Simulation summary

According to r2SCAN-D4//ωB97X-D3(BJ), the prereaction complex for gas-phase formation of MoO2(NH2NH)Cl and HCl from MoO2Cl2 and N2H4 by protonolysis (singlet) (remark: not checked against measurements) has an enthalpy at 298 K relative to the separated reactants of -87.6 kJ/mol.
At the LAK on r2SCAN geometries level, the O atom (of those within 4 Å) whose 1s level changes most at an O vacancy (charge 0) in indium zinc oxide (amorphous, 1 In per 5 Zn) (remark: such values missed their lab check; a learned potential made the glass; some sites may ionize in a larger cell) shows a size of the quadrupole coupling C_Q of ¹⁷O (mean over 8 sites) of 2.62 MHz, a size of the quadrupole coupling C_Q of ¹⁷O (lowest of 8 sites) of 1.21 MHz, a size of the quadrupole coupling C_Q of ¹⁷O (highest of 8 sites) of 4.07 MHz, a scatter (1σ) of the size of the quadrupole coupling C_Q of ¹⁷O (over 8 sites) of 0.99 MHz, a size of the quadrupole coupling C_Q of ¹⁷O (mean over the 3 sites where it's bonded to 1 In and 3 Zn) of 3.17 MHz and a size of the quadrupole coupling C_Q of ¹⁷O (mean over the 3 sites where it's bonded to 4 Zn) of 2.15 MHz.
At the r2SCAN level, an W atom inserted into amorphous W2C (relaxed from the largest voids, mean over sites) (remark: a learned potential made the glass) shows a Bader charge of W (at rest) of 0.84 e, a Bader volume of W (at rest) of 13.5 Å³, a magnetic moment of W (at rest) of 0.0 μB and a distance from W to its nearest atom (at rest) of 2.13 Å.
At the HSE06-D3(BJ)//r2SCAN+rVV10 level, the reaction O-AlMe(OiPr)* → O-AlHMe* + Me2C=O (β-hydride elimination; following O-H* + AlMe2(OiPr) → O-AlMe(OiPr)* + CH4; the grafted Al is bonded to one O and one OH of the surface) on hydroxylated α-cristobalite SiO2(101) with 4.9 single silanols per nm² (1.63 nm² cell) (remark: not checked against measurements) shows a reaction energy (to the separated products) of 2.69 eV, a reaction energy (to the separated products, at the best site found) of 2.56 eV, a reaction energy (to the adsorbed products, before desorption) of 1.88 eV and a desorption energy of the gaseous product of 0.81 eV.
According to r2SCAN-D4//ωB97X-D3(BJ), the gas-phase dissociative electron attachment e⁻ + ZnEt(NEtMe) → Zn(NEtMe)⁻ + C2H5 (remark: not checked against measurements) has a thermochemical threshold energy at 0 K of 1.45 eV.
At the HSE06-D3(BJ)//r2SCAN+rVV10 level, the reaction Mg* + 2 Cl* + CF3COOH(g) → Mg vacancy + MgCl(CF3COO)(g) + HCl(g) at a top Mg atom (originally bonded to 5 Cl) on MgCl2(10-14) (1.56 nm² cell) (remark: r2SCAN+rVV10 missed its lab check on which materials etch) shows an overall reaction energy per atom removed of 3.29 eV.
At the ωB97X-D3(BJ) level, the reactant-complex minimum on the gas-phase potential energy surface for Si(OCH3)3(CH2CH2CH3) + Si(O)(OSiH3)3 → Si(OCH3)3(CH2CHCH3) + Si(OH)(OSiH3)3 (doublet; second reactant: a molecular model of a non-bridging oxygen, which is an Si-O radical; surface modeled: silica) shows a C-H distance (bond that the reaction breaks) of 1.10 Å, a C-H Mayer bond order (bond that the reaction breaks) of 0.95, a O-H distance (bond that the reaction forms) of 2.61 Å and a O-H Mayer bond order (bond that the reaction forms) of 0.00.
At the HSE06-D3(BJ)//r2SCAN+rVV10 level, the etch step (*Ge)3GeH + HBr(g) → (*Ge)3GeBr + H2(g) (HBr replacing H) on hydrogen-terminated germanium (111) with one Ge-H bond per top-layer atom (1.25 nm² cell) (remark: its k-points omit Γ, so the gap may be too wide) shows a lowest unoccupied level of the slab (after the step, with any gaseous product gone, relative to vacuum) of -3.35 eV.
At the r2SCAN level, an In atom (bonded to 5 O; 3.62 Å from the defect) at an O vacancy holding one H (charge -1; as H on metal; the missing O was bonded to 2 In and 1 Ga; nearest metals Ga at 2.0 Å, In at 2.7 Å, In at 3.0 Å, In at 3.1 Å and In at 3.4 Å) in amorphous indium gallium zinc oxide with an atomic ratio of In:Ga:Zn = 10:1:1 (remark: such values missed their lab check, which had only other elements; a learned potential made the glass; it may ionize in a larger cell; metals trap two of the electrons, and in HSE06 such forms are almost never as stable as charge +1; includes a lasting rearrangement of the glass) shows a quadrupole coupling C_Q of ¹¹⁵In of 157 MHz and a field-gradient asymmetry η of 0.50.
At the rev-vdW-DF2 level, a single Rh adatom on Si(111), with one Cl on each top Si atom (remark: the same calculation in r2SCAN+rVV10 missed its lab check on metal adatoms; the adatom is metastable, as it's lower once it enters or rearranges the surface; it lies within the top layers, so is no ordinary adatom) shows an adsorption energy from the free atom (negative if bound) of -4.937 eV.
At the RPBE//r2SCAN+rVV10 level, the etch step (*Ge)2(*SiCl)GeCl + HCl(g) → (*Ge)(*SiCl)GeCl2 + *GeH (HCl breaking the Ge-Ge back bond) on Cl/Si0.5Ge0.5(100)-(2×1) at a coverage of one Cl on each dimer atom (at the Ge that starts bonded to Cl at 2.16, Ge at 2.44, Ge at 2.45 and Si at 2.47 Å, whose 2.45 Å bond breaks, 1.22 nm² cell) (remark: not checked against measurements; one random arrangement of the alloy) shows an adsorption energy before reaction (negative if bound) of 0.06 eV and a reaction energy (from the separated reactants to the product) of 1.04 eV.
According to LAK on r2SCAN geometries, an In atom (bonded to 6 O; 3.85 Å from the defect) at interstitial H (charge +1; as a hydroxyl; nearest metals In at 2.5 Å, In at 2.6 Å, In at 2.8 Å, In at 2.9 Å and In at 2.9 Å) in indium gallium oxide (amorphous, 3 In per 1 Ga) (remark: such values missed their lab check, which had only other elements; a learned potential made the glass) has a quadrupole coupling C_Q of ¹¹⁵In of 159 MHz.
According to r2SCAN-D4//ωB97X-D3(BJ), gas-phase HfCl(NH2)2 fragmenting into Hf(NH2)2 and atomic chlorine (remark: not checked against measurements; the spin-orbit correction may lower a closed shell slightly too much) has a bond dissociation energy at 0 K of 5.71 eV.
According to optB88-vdW//rev-vdW-DF2, SiCl2 on the (111) surface of rhodium precovered with 7.9 CO species per nm² (1.01 nm² cell) (remark: the same calculation in rev-vdW-DF2 missed its lab check on clean surfaces) has an adsorption energy (negative if bound) of -2.90 eV and a change in adsorption energy from the clean surface (positive if weaker) of 0.44 eV.
According to RPBE//rev-vdW-DF2, atomic N adsorbed on Co(0001) (remark: the same calculation in rev-vdW-DF2 missed its lab check) has a formation energy (against NH3(g) and H2(g)) of 0.83 eV.
According to a collision-limit estimate on r2SCAN-D4//PBE0-D3(BJ), the gas-phase reaction In(OH)3 → In(OH)2 + OH (remark: not checked against measurements) has a log10 of an upper bound on the high-pressure rate constant in s⁻¹ (200 °C) of -17.9, a log10 of an upper bound on the high-pressure rate constant in s⁻¹ (300 °C) of -11.7 and a log10 of an upper bound on the high-pressure rate constant in s⁻¹ (400 °C) of -7.3.
According to ωB97M-V//PBE0-D3(BJ), the gas-phase reaction SeH(CF3) → SeH + CF3 has a bond dissociation enthalpy at 298 K of 268.8 kJ/mol, a Gibbs energy of reaction at 298 K and 1 bar of 224 kJ/mol, a Gibbs energy of reaction at 500 K and 1 bar of 195 kJ/mol and a Gibbs energy of reaction at 700 K and 1 bar of 165 kJ/mol.
At the PBEsol on rescaled r2SCAN geometries level, an unsupported 0.22-nm-thick nanosheet with (100) faces, made of cobalt monosilicide in P2_13 (4 atomic layers, both faces Co/Si-terminated and cut 0.87 Å above the next Co/Si layer) (remark: not checked against measurements; the relaxation wasn't fully converged) shows an excess energy over the bulk crystal (0 K) of 1.337 eV/atom and an excess energy per nominal surface area (0 K) of 2.23 J/m².
At the PBEsol + defect scattering theory level, a Si-on-Pd antisite defect in palladium silicide in P-62m (the 3f Pd site) (remark: not checked against measurements; the crystal distorts easily, so it may depend on the cell; may depend on the cell's size; may not be converged with the cell's size) shows a residual resistivity in the dilute limit (averaged over directions) of 28.7 μΩ cm per at.%.
At the r2SCAN level, an O atom (bonded to 2 In and 1 Zn; 3.91 Å from the defect) at interstitial H (charge -1; as a hydroxyl; nearest metals Zn at 2.4 Å, Ga at 2.7 Å, In at 2.8 Å, In at 2.9 Å and Zn at 3.3 Å) in amorphous InGaZnO4 (remark: not checked against measurements; a learned potential made the glass; metals trap two of the electrons, and in HSE06 such forms are almost never as stable as charge +1; includes a lasting rearrangement of the glass; without the cell's charged background, about 0.2 eV higher per unit of positive charge; with the core hole its sign may differ) shows an initial-state O 1s binding-energy shift (relative to its element's mean in the defect-free film) of -0.08 eV and an initial-state O 1s binding-energy shift (relative to the same atom without the defect) of 0.20 eV.
According to RPBE, Rh in an interstitial position in cobalt disilicide in Fm-3m (remark: not checked against measurements) has a formation energy relative to that of Rh's most stable site (extreme Co-rich limit, where a native defect costs no energy) of 0.18 eV, a formation energy relative to that of Rh's most stable site (extreme Si-rich limit, where a native defect costs no energy) of 1.08 eV and a formation energy relative to that of Rh's most stable site (chemical potentials midway between their two extremes) of 0.63 eV.
At the rev-vdW-DF2 level, an adlayer of Me-amd on Al-terminated θ-CuAl2(001) (1.46 nm² cell, Me-amd: N,N'-dimethylacetamidinate) shows a work function (0.7 per nm²) of 3.25 eV, a mean Bader charge per adsorbate (0.7 per nm²) of -0.95 e, a work function (1.4 per nm²) of 2.96 eV, a mean Bader charge per adsorbate (1.4 per nm²) of -1.70 e, a work function (2.1 per nm²) of 2.31 eV and a mean Bader charge per adsorbate (2.1 per nm²) of -0.99 e.
At the r2SCAN+rVV10 level, SiBr4 adsorbed on Ru(0001)-(2×2)-O with 0.25 ML O in hcp hollows (coverage 0.99 per nm², intact) (remark: not checked against measurements; at best metastable, as a reacted form is lower in r2SCAN+rVV10) shows an adsorption energy (negative if bound) of -1.89 eV.
At the PBE0-D3(BJ) level, the gas-phase reaction TiCl3(NMe2) → TiHCl3 + MeN=CH2 (remark: not checked against measurements; the saddle lies below the separated products) shows an activation enthalpy at 298 K (one step) of 219.1 kJ/mol and an activation entropy at 298 K and 1 bar (one step) of -6 J/(mol K).